First-principles data

amorphous In-Ga oxide (In:Ga = 2:1), O atom (bonded to 4 In; 3.78 Å from the defect) at interstitial H (charge -1; as H on metal; nearest metals In at 1.9 Å, In at 1.9 Å, In at 2.8 Å, In at 3.0 Å and In at 3.3 Å) by LAK on r²SCAN geometries (remark: such values missed their lab check; a learned potential made the glass; usually not the lowest form at this charge; includes a lasting rearrangement of the glass) -> quadrupole coupling C_Q of ¹⁷O -2.17 MHz
hydroxylated m-HfO2(-111) with terminal and bridging OH coverages of 2.3 and 2.3 nm⁻², Cl atom (bonded to Mo, and to Hf of the surface) of intact adsorbed MoO2Cl2, surface coverage 0.76 nm⁻² by PBEsol ΔSCF on r²SCAN+rVV10 geometries (remark: its lab check passed, but had no case like this) -> core-level Cl 2p3/2 binding energy (from the vacuum level of the adsorbate-free surface, calibrated to one measured line) 203.75 eV
Mo ad-cluster of 3 atoms on Rh(111), lowest-energy isomer identified, without surface reaction by r²SCAN+rVV10 (remark: this method missed its lab check; the slab's magnetism may be an artefact) -> binding energy per atom against isolated adatoms (positive if bound) 0.34 eV, energy to detach one atom as an isolated adatom 1.00 eV, energy per atom relative to the bulk metal 1.13 eV, binding energy per atom against free atoms (positive if bound) 4.86 eV
β-Ga2O3 in C2/m, Si on Ga's site next to interstitial O, charge +1, on the Ga site with 4 O at 1.84 to 1.87 Å and the O site with 3 Ga at 1.84 to 1.94 Å by DFT (r2SCAN) (remark: such values missed their lab check) -> initial-state O 1s binding-energy shift from the perfect crystal (one atom 0.8 Å from the defect's centre) 2.03 eV, initial-state O 1s binding-energy shift from the perfect crystal (one atom 1.7 Å from the defect's centre) 2.25 eV, initial-state O 1s binding-energy shift from the perfect crystal (one atom 1.9 Å from the defect's centre) 0.65 eV, initial-state O 1s binding-energy shift from the perfect crystal (mean over 2 atoms 2.1 Å from the defect's centre) 1.08 eV, initial-state O 1s binding-energy shift from the perfect crystal (mean over 2 atoms 2.9 Å from the defect's centre) 0.16 eV, initial-state O 1s binding-energy shift from the perfect crystal (one atom 3.8 Å from the defect's centre) 0.31 eV
the gas-phase reaction Ru(Me-amd)2(CO)2 → RuH(Me-amd)(CO)2 + CH3NC(CH3)NCH2, Me-amd: N,N'-dimethylacetamidinate by r²SCAN-D4//PBE0-D3(BJ) (remark: not checked against measurements) -> reaction enthalpy at 298 K 199.9 kJ/mol
aqueous conversion of [Cr(HO2)2(OH)(H2O)3] (octahedral, quartet, ligand bound by 2 O, protonated at O ×2) to [Cr(HO2)(O2)(H2O)3] (octahedral, quartet, ligand bound by 3 O, protonated at O), balanced by liquid water; ligand, in any protonation state: peroxide by ωB97M-V/SMD//B3LYP-D4 with no outer waters (remark: not checked against measurements) -> standard Gibbs energy change at 25 °C 11.3 kJ/mol
amorphous SiO2 with 4.1 OH per nm², reaction Mo(CO)6 → Mo(CO)5* + CO at a full inhibitor layer of butyl(dimethylamino)dimethylsilane (bound by SiMe2(nBu)(NMe2) + H* → SiC6H15* + C2H7N; 2.1 per nm²), less one molecule per cell,, 1.45 nm² cell by ωB97M-V//r²SCAN+rVV10 (remark: not checked against measurements; one patch of a glass that a learned potential made; the slab has a lower form) -> transition-state energy (relative to the separated reactants) 0.69 eV, activation barrier (from the adsorbed state) 1.29 eV, shift of the transition-state energy by the inhibitor (inhibited less uninhibited surface, each at its best site) 0.48 eV, reaction energy (from the separated reactants to the adsorbed products) 0.21 eV, reaction energy (from the separated reactants to the separated products) 0.43 eV
hydroxylated cubic bixbyite In2O3(111) (3.4 bridging OH/nm²), surface O atom (bonded to 3 In; 0.8 Å below the surface's top heavy atom; one of 9 alike) by r²SCAN+rVV10 -> shortest bond length O-In 2.13 Å, longest bond length O-In 2.21 Å
atomistic model 4 of SiO2 on the basal planes of 4H-SiC, O atom (bonded to 2 Si at 1.63 to 1.64 Å with an angle of 134°; 5.4 Å into the amorphous SiO2 from the interface at the C face (000-1) of 4H-SiC) in a stack by r²SCAN ΔSCF on HSE06 geometries (remark: atoms' shifts narrowly missed their lab check; one small model of the interface) -> core-level O 1s binding-energy shift (relative to the mean line inside the amorphous SiO2) 0.06 eV
third intermediate in the aqueous cleavage of the Y-O bond of YCl2(H2O)-OY(OH)2(H2O) (a cluster model of Y2O3) by HF2⁻, 3 further explicit waters, etchant at 1 mol/L, a path on which the metal first binds the new group; at this point: with the bond whole and a new group other than water on the metal by B3LYP-D4/C-PCM -> Y-O distance (bond to the leaving group) 2.505 Å
SiCl4 on the Si(100)-(2×1):F surface, one F on every dimer atom, intact molecule, surface coverage 0.85 nm^-2 by HSE06-D3//r²SCAN+rVV10 (remark: not checked against measurements) -> adsorption energy (negative if bound) -0.36 eV
cubic tantalum (Ta) in Im-3m, off-center Ar_Ta by PBEsol + defect scattering theory -> residual resistivity in the dilute limit 6.99 μΩ cm per at.%
isolated neutral Sr–Tl diatomic system, unrestricted formalism, lowest electronic state obtained by scalar-relativistic r²SCAN -> net number of unpaired spins (0.35 Å apart) 1, net number of unpaired spins (0.4 Å apart) 3, net number of unpaired spins (0.45 Å apart) 5, net number of unpaired spins (0.5 Å apart) 5, net number of unpaired spins (0.6 Å apart) 5, net number of unpaired spins (0.7 Å apart) 1
zincblende aluminum phosphide in F-43m, Cr_i center by hybrid DFT (HSE06) -> distance from the Cr atom to its nearest neighbour, P (charge +2) 2.37 Å, distance from the Cr atom to its nearest neighbour, P (charge +1) 2.43 Å
pseudomorphic Rh/Al(100) by r²SCAN+rVV10 -> biaxial misfit strain (positive if stretched) (against its own fcc (100)) 5.3 %
initially unpassivated NiAl(110) with iodine adsorbed to an areal density of 1.1 atoms/nm², removal of one surface atom as Ni(g), A = 0.92 nm² per surface cell by rev-vdW-DF2//r²SCAN+rVV10 (remark: not checked against measurements; an upper bound) -> removal energy (at the easiest site found, with any ligands taken from the surface) 5.63 eV